DFT results

* HfTi3S8 (hafnium titanium sulfide) (space group #166): HSE (remark: doubtful: it includes the strain energy of another functional's geometry) enthalpy of mixing ΔH_mix from the Fd-3m end members TiS2 and HfS2 6.293 meV per atom